{"compound": "monoclinic ZrO₂", "space_group": "P2₁/c", "system": "B(Zr), q = -1, off-site relaxation to a geometry resembling B_i + neighboring vacancy", "method": "PBEsol", "interatomic distance between B and the 6th nearest of the oxygen atoms neighboring it or its starting position [Å]": 3.25, "B–O bond-stretching force constant (6th closest O atom among the neighbours of B and of its original site) [eV/Å²]": -0.8, "boron–oxygen separation for the 7th to 8th nearest O atoms in the combined coordination environment of B and its original site [Å]": 3.31, "k_stretch(B–O) for the 7th–8th closest O to B among those adjacent to it or to its initial site [eV/Å²]": -0.6}